Simulation summary

MACE-MPA-0 (machine-learned potential) gives P substituting for As in CuPt-ordered Ga2AsSb (space group R3m) (1 in 7) a substitution energy E_sub of -0.04 eV. PBE+D3(BJ) predicts that Nb replacing Ta (Nb_Ta) in TaMoS2Se2 (space group P-6m2) (substituted fraction x = 1/4) has a substitution energy E_sub of -0.02 eV.